First-principles data

Q: What does HSE06 hybrid DFT give for SnGe3O6 (R3) (remark: doubtful: it includes the strain energy of another functional's geometry)?
A: The energy of mixing ΔE_mix (reference states: Sn2O3 and Ge2O3, both in space group R-3) is 66.43 meV per atom.

Task: estimate the DFT (PBEsol) result for MgZn3Te4 (R3m).
Answer: lowest q = 0 optical phonon frequency ν_opt (minus sign if imaginary) 29.49 cm-1

Task: estimate the PET-MAD-S 1.6 (machine-learned potential) result for MgHf2B6 (P6/mmm).
Answer: bulk modulus 169 GPa

Q: What does DFT (PBEsol) give for CaCdO2 (R-3m) (remark: without LO-TO splitting)?
A: The ω_max(Γ) is 453 cm-1.

Task: estimate the DFT (PBEsol) result for ScYAlN3 (P-3m1).
Answer: formation enthalpy -1.60 eV/atom

Q: What does MS2 give for RbKPdBrCl3 (Pm) (remark: doubtful: it includes the strain energy of another functional's geometry)?
A: The formation enthalpy is -1.46 eV/atom.

In experiments on unstrained In2O3 (cubic, Ia-3), the band gap is 2.8 eV (direct).
Q: What does GW (G0W0@HSE06) give for indium oxide (R-3) (+1.5% [11-20]/[1-100] shear strain)?
A: The calculated minimum direct energy gap is 3.037 eV.

Task: estimate the HSE06 hybrid DFT result for Cd5MgSSe5 (R3).
Answer: formation enthalpy -0.88 eV/atom

Q: What does DFT-LDA give for TaNbCo3Ni (R3m)?
A: The density of states within about 0.2 eV of the Fermi energy is 1.302 states/eV per atom.

Q: What does HSE06 hybrid DFT give for HfTiZrSn (P4mm)?
A: The lowest q = 0 optical phonon frequency ν_opt (minus sign if imaginary) is 121.8 cm-1.

Task: estimate the HSE06 hybrid DFT result for CuSiAsS (R3m) (remark: without LO-TO splitting).
Answer: ω_max(Γ) 579 cm-1

Task: estimate the r2SCAN meta-GGA result for Zr2TaC3 (Immm).
Answer: density 8.975 g cm⁻³, average nearest-neighbor distance 2.284 Å, lattice parameter along the a axis 3.263 Å, unit cell dimension b 4.616 Å, c 9.813 Å and mean distance between the tantalum site and the 6 closest atoms 2.276 Å